Simulation summary

CCHCCH2O* → CCHCCHO* + H* on Ru(10-11)
functional: harmonic transition-state theory on RPBE//rev-vdW-DF2
200 °C forward rate constant, log10(k/s⁻¹): 10.7
300 °C forward rate constant, log10(k/s⁻¹): 11.2
400 °C forward rate constant, log10(k/s⁻¹): 11.6
log10 of the reverse rate constant in s⁻¹ at 300 °C, per site at unit coverages: 5.2

elementary step Ti(CH3)Cl2* + AlH3Cl* → TiH(CH3)Cl2* + AlH2Cl* on the Al-terminated (110) surface of γ-TiAl
functional: harmonic transition-state theory on r²SCAN+rVV10//rev-vdW-DF2
remark: the same calculation in rev-vdW-DF2 missed its lab check on barriers; the energy of spin polarization is rev-vdW-DF2's; a bond is so stretched that an adsorbate may be little more than its pieces; no saddle, as the path falls straight to the products; the slab's lower magnetic state isn't used
log10 of the forward rate constant in site⁻¹ s⁻¹ at 200 °C and unit coverages: 13.0
log10 of the forward rate constant in site⁻¹ s⁻¹ at 300 °C and unit coverages: 13.1
log10 of the forward rate constant in site⁻¹ s⁻¹ at 400 °C and unit coverages: 13.1

the reaction CNH* → NH* + C* on Sc/Si-terminated ScSi(010) (axes c < a < b)
functional: harmonic transition-state theory on r²SCAN+rVV10//rev-vdW-DF2
remark: the same calculation in rev-vdW-DF2 missed its lab check on barriers; the program warned about an electronic state
200 °C forward rate constant, log10(k/s⁻¹): 0.7
300 °C forward rate constant, log10(k/s⁻¹): 2.9
400 °C forward rate constant, log10(k/s⁻¹): 4.4
log10 of the reverse rate constant in s⁻¹ at 300 °C, per site at unit coverages: 6.4

reaction MoH2Cp2* → MoHCp2* + H* on Mo(110) precovered with 1.7 (Cp) per nm², surface cell area 1.75 nm²
functional: harmonic transition-state theory on RPBE//rev-vdW-DF2
remark: may be too fast, as any rise to the separated fragments isn't counted
200 °C forward rate constant, log10(k/s⁻¹): 10.8
300 °C forward rate constant, log10(k/s⁻¹): 11.4
400 °C forward rate constant, log10(k/s⁻¹): 11.7
log10 γ (reaction probability per gas-phase collision with the surface, no blocking by the layer, 300 °C): 0.0

surface reaction Ti(NH2)Br2_ads → TiBr2_ads + NH2_ads at the N/Ti-terminated (100) surface of TiN
functional: harmonic transition-state theory on optB88-vdW//rev-vdW-DF2
remark: the same calculation in rev-vdW-DF2 missed its lab check on barriers
200 °C forward rate constant, log10(k/s⁻¹): -1.4
300 °C forward rate constant, log10(k/s⁻¹): 1.0
400 °C forward rate constant, log10(k/s⁻¹): 2.8
log10 of the reverse rate constant in s⁻¹ at 300 °C, per site at unit coverages: 10.2

transfer of one hydrogen atom from adsorbed CHCHCHCC to the Mo/N-terminated β-Mo2N(001) surface to leave adsorbed CCHCHCC
functional: harmonic transition-state theory on r²SCAN+rVV10//rev-vdW-DF2
remark: the same calculation in rev-vdW-DF2 missed its lab check on barriers
200 °C forward rate constant, log10(k/s⁻¹): 3.4
300 °C forward rate constant, log10(k/s⁻¹): 5.2
400 °C forward rate constant, log10(k/s⁻¹): 6.5
log10 of the reverse rate constant in s⁻¹ at 300 °C, per site at unit coverages: 6.6

reaction Hf(N(CH3)2)2* + H* → Hf(N(CH3)2)* + HN(CH3)2* on Si-terminated HfSi(210) (axes b < c < a)
functional: harmonic transition-state theory on optB88-vdW//rev-vdW-DF2
remark: the same calculation in rev-vdW-DF2 missed its lab check on barriers; a lower minimum lies just before the saddle; no saddle was found on the path
log10 of the forward rate constant in site⁻¹ s⁻¹ at 200 °C and unit coverages: -1.6
log10 of the forward rate constant in site⁻¹ s⁻¹ at 300 °C and unit coverages: 1.1
log10 of the forward rate constant in site⁻¹ s⁻¹ at 400 °C and unit coverages: 3.0

C2H5* dissociation to CH3CH* + H* over ε-TaN(10-11) with N termination
functional: harmonic transition-state theory on rev-vdW-DF2
remark: this method missed its lab check on barriers
200 °C forward rate constant, log10(k/s⁻¹): 6.0
300 °C forward rate constant, log10(k/s⁻¹): 7.3
400 °C forward rate constant, log10(k/s⁻¹): 8.3
log10 of the reverse rate constant in s⁻¹ at 300 °C, per site at unit coverages: 1.8